Computed values

o-phosphorus pentoxide
functional: BLYP
electron effective mass m*: 0.56 m0

KCsClI in P4/mmm
functional: DFT (PBE)
electron effective mass m*: 0.41 m0

Zn4S3Te in Cm, under 4 GPa pressure
functional: PBE+D3(BJ)
electron effective mass m*: 0.17 m0

Mg3ZnCd2S3Se3 in Cm, under uniaxial strain of +3% in the [010] direction
functional: DFT (r2SCAN)
electron effective mass m*: 0.19 m0